DFT results

YMg2Si2 (I4/mmm) by GGA-PBEsol => mean atomic volume 19.7 Å3/atom
CuCo2Ti (P4/mmm) by r²SCAN (remark: doubtful) => mean atomic volume 11.7 Å3/atom
Sn2Pb3Sr3O2 (R-3m), 1/1 superlattice by GGA-PBEsol => mean atomic volume 25.7 Å3/atom
PbSnRh (Cmce), 1/1 superlattice by MACE-MPA-0 (machine-learned potential) => mean atomic volume 22.3 Å3/atom
ordered CaPb2Te1.5Se1.5 (Pmmm), 1/1 superlattice by HSE => mean atomic volume 31.4 Å3/atom
Ga3AgAs2Se2 (P-4m2) by GGA-PBEsol => mean atomic volume 23.6 Å3/atom
WVLa2N4 (P4/mmm), 1/1 superlattice by r²SCAN => mean atomic volume 14.0 Å3/atom
Zn6PtNi (P4/nmm), 2/2 superlattice by GGA-PBEsol => mean atomic volume 13.2 Å3/atom